Calculated properties

Crystal	Symmetry	Case	Theory	Remark	Result
Cr adatom on Cu(111)	-	-	PBEsol	the same calculation in r2SCAN+rVV10 missed its lab check on barriers	hopping diffusion barrier in the easiest direction 0.027 eV
tantalum disilicide	#180	substrate-free layer, 0.78 nm thick, parallel to the (10-10) plane, 11 atomic planes thick, silicon outermost on each side, initially 0.66 Å from the silicon plane beneath, conduction along [0001] at 300 K	PBEsol + non-self-consistent spin-orbit coupling on rescaled r²SCAN geometries	not checked against measurements	ballistic conductance per width 3.51 G₀/nm; ballistic conductance per cross-sectional area 0.348 ×10¹⁵ S/m²; ratio to the bulk's ballistic conductance per area 1.03; ratio to the bulk's conductivity (at the same constant relaxation time) 0.491